{"formula": "Cr₂Al(101̄0) surface", "sg": "P3̄m1", "case": "14.1 Å film", "xc": "r2SCAN meta-GGA", "mean nearest-neighbour distance [Å]": 2.350, "slab thickness between the outermost nuclei [Å]": 12.45}
{"formula": "K₂Pd₃Se₄", "sg": "Fddd", "xc": "r2SCAN+D3(BJ)-ATM", "calculated widest band gap in the vicinity of the Fermi level [eV]": 0.929, "calculated electronic gap between occupied and empty levels [eV]": 0.929}
{"formula": "MnFeSi(101̄0) surface", "sg": "P6̄2m", "case": "5.5 Å film", "xc": "HSE06 hybrid DFT", "magnetic moment per atom [Bohr magnetons per atom]": 1.95}
{"formula": "2H-NbS2", "sg": "P63/mmc", "case": "In substituting for Nb, 1 in 8", "xc": "DFT (PBEsol)", "near-Fermi-level density of states (DOS, window half-width ≈ 0.4 eV) [states/eV per atom]": 0.652}
{"formula": "K2TaRuO6", "sg": "Fm-3m", "case": "Mo substituting for Ta, 1 in 4", "xc": "r2SCAN meta-GGA", "remark": "not the ground state; doubtful", "near-Fermi-level density of states (DOS, window half-width ≈ 0.4 eV) [states/eV per atom]": 0.156, "spin polarisation in the vicinity of the Fermi level [%]": 14.03, "total spin magnetic moment of the cell [μB]": 10.83, "max. atomic spin moment ms [μB]": 1.855}
{"formula": "Ga₈PAs₇", "sg": "R3", "case": "germanium replacing gallium (Ge_Ga) (site 2 of 4), 1 in 16", "xc": "r2SCAN meta-GGA", "unit cell dimension a [Å]": 9.842, "unit cell dimension c [Å]": 11.95, "average distance from the impurity site to the 4 nearest atoms [Å]": 2.546, "ΔV_atom/V_atom [%]": 0.491}
{"formula": "Mg₂Rh", "sg": "P6̄2m", "case": "indium replacing magnesium (In_Mg) (12-fold site), 1 in 18", "xc": "r2SCAN meta-GGA", "near-Fermi-level density of states (DOS, window half-width ≈ 0.4 eV) [states/eV per atom]": 0.331}
{"formula": "Zr₃O₂(101̄1) surface", "sg": "R3̄c", "case": "13.8 Å film", "xc": "MS-PBEl", "near-Fermi-level density of states (DOS, window half-width ≈ 0.2 eV) [states/eV per atom]": 0.453}
{"formula": "calcium peroxide(001) surface", "sg": "Immm", "case": "11.4 Å film", "xc": "HSE06 hybrid DFT", "mean nearest-neighbour distance [Å]": 1.766, "slab thickness between the outermost nuclei [Å]": 9.175, "shortest interatomic distance [Å]": 1.465}
{"formula": "V2GaC", "sg": "P63/mmc", "case": "S substituting for C, 1 in 8", "xc": "r2SCAN meta-GGA", "near-Fermi-level density of states (DOS, window half-width ≈ 0.4 eV) [states/eV per atom]": 0.601}
{"formula": "BaIr", "sg": "P63/mmc", "case": "neutral Ba vacancy, 32-atom cell", "xc": "HSEsol", "remark": "doubtful", "near-Fermi-level density of states (DOS, window half-width ≈ 0.4 eV) [states/eV per atom]": 0.480}
{"formula": "Rh4ZnGe2", "sg": "P4/mmm", "case": "Cd substituting for Zn, 1 in 4", "xc": "r2SCAN meta-GGA", "near-Fermi-level density of states (DOS, window half-width ≈ 0.4 eV) [states/eV per atom]": 0.349}
{"formula": "MgZr₂(101̄1) surface", "sg": "C2/m", "case": "13.7 Å film", "xc": "r2SCAN+SOC", "work function [eV]": 3.76}
{"formula": "zinc-blende indium(III) antimonide", "sg": "F4̄3m", "case": "nitrogen replacing antimony (N_Sb), 1 in 16", "xc": "r2SCAN meta-GGA", "remark": "doubtful: the k-mesh, or the interpolation on it, may be too coarse", "unit cell dimension a [Å]": 6.453, "ΔV_atom/V_atom [%]": -4.593}
{"formula": "Fe₅Co₃(100) surface", "sg": "I4/mmm", "case": "7.9 Å film", "xc": "r2SCAN meta-GGA", "E_surf [J m⁻²]": 2.70}
{"formula": "SrPtAs", "sg": "I41md", "xc": "DFT-LDA", "near-Fermi-level density of states (DOS, window half-width ≈ 0.2 eV) [states/eV per atom]": 0.397}